First-principles data

Formula & Space group & Functional & Result \\
\hline
NiPt$_{2}$F$_{8}$ & C2/m & r2SCAN+U shifted to the HSE06 gap & refractive index n$_{b}$ at 589 nm 1.84; refractive index n at 589 nm for polarisation normal to (100) 1.87; refractive index n$_{c}$ at 589 nm 2.83 \\
half-Heusler MgCuBi & F-43m & hybrid DFT (HSE06) & calculated electronic band gap E$_{g}$ with SOC included 0.00 eV \\
Sr$_{2}$Al$_{2}$Ge$_{2}$P & C2/m & DFT (r2SCAN) & elastic modulus c$_{11}$ 65.6 GPa; elastic modulus c$_{12}$ 42.3 GPa; elastic modulus c$_{13}$ 36.2 GPa; elastic modulus c$_{22}$ 129 GPa; elastic modulus c$_{23}$ 15.9 GPa; elastic modulus c$_{33}$ 84.0 GPa \\
LiEuAsS$_{3}$ & P2$_{1}$/c & DFT (r2SCAN) & d ln μ/d ln V of the magnetic moment μ 0.03; bulk modulus of elasticity 36.3 GPa \\
Ba2ScInSe5 & Cmc21 & r2SCAN+rVV10 & minimum In–Se interatomic distance 2.52 Å; minimum Sc–Se interatomic distance 2.59 Å; minimum Ba–Se interatomic distance 3.24 Å \\
HfBi2 & I4/mcm & r2SCAN+rVV10 & abs. cross section per particle volume (small sphere in water, 400–700 nm) 9.4 μm²/μm³; abs. cross section per particle volume (small sphere in water, 700–1350 nm) 3.5 μm²/μm³ \\
Ba$_{2}$AgSbO$_{6}$ & I4/m & DFT (r2SCAN) & elastic modulus c$_{11}$ 216 GPa; elastic modulus c$_{12}$ 83.4 GPa; elastic modulus c$_{13}$ 82.9 GPa; elastic modulus c$_{33}$ 123 GPa; elastic modulus c$_{44}$ 26.2 GPa; elastic modulus c$_{66}$ 90.3 GPa \\
Ca$_{2}$AgFeO$_{3}$Se & P4/nmm & DFT (r2SCAN) & electron DOS mass m$_{de}$ 14 m₀; conduction-band effective DOS at 300 K 1.3e+21 cm⁻³; ΔE to next CB (same spin) 0.00 eV; hole effective mass m$_{h}$* 0.93 m₀; hole DOS effective mass 4.6 m₀; valence band effective density of states N$_{v}$ at 300 K 2.5e+20 cm⁻³ \\